crystal; symmetry; functional; energy of mixing from SiC and GeC in the P63mc structure [meV/atom]
Si3GeC4; Cm; HSE06; 10.76